{"compound": "Si-H bond scission in Si(SiH₃)₂(OH)-H by F⁻ and NH₄⁺ in aqueous solution (model of silicon)", "system": "3 extra explicit H2O, [preassociated etchant] = 1 M, associative mechanism", "method": "PBE0-D3(BJ)/SMD//B3LYP-D4", "remark": "this method missed its lab check; the change with temperature is unreliable", "log10 of the per-bond transition state theory rate in s⁻¹ at 80 °C with 1 M preformed etchant complex": 1.8}
{"compound": "SiH2(NEt2)2 adsorbed on Ge(100)-(2×1), with one H on each dimer atom", "system": "coverage 0.39 per nm², intact", "method": "ωB97M-V//r²SCAN+rVV10", "remark": "not checked against measurements", "adsorption energy (negative if bound) [eV]": -0.77}
{"compound": "amorphous indium-gallium oxide (1:5 In:Ga)", "system": "Ga atom (neighbours O at 1.83, 1.85 and 1.87 Å; H at 1.52 Å; nearest metal Ga at 2.83 Å; 1.52 Å from the defect) at an O vacancy holding two H (charge 0; as two H on metals; the missing O was bonded to 3 Ga; nearest metals Ga at 1.9 Å, Ga at 1.9 Å, Ga at 2.1 Å, Ga at 3.1 Å and Ga at 3.6 Å)", "method": "DFT-r2SCAN", "remark": "not checked against measurements; a learned potential made the glass; with the core hole its sign may differ", "ΔE_B(Ga 1s, initial state) with respect to the pristine-film Ga average [eV]": -0.34, "Ga 1s BE shift (initial state only, same atom, defective minus pristine) [eV]": -0.38}
{"compound": "p(2×2)-O on Ru(0001) at a quarter monolayer in hcp hollows", "system": "band of the C-H stretch of CH3 bonded to three Ru (the higher in wavenumber of 2 such; one mode per cell) at the reacting site after the step AlMe3 → AlMe2* + Me*, 1.0 nm² surface cell", "method": "r²SCAN+rVV10", "remark": "not checked against measurements; the product may have lower forms", "out-of-plane IR intensity per cell [km/mol]": 0.8}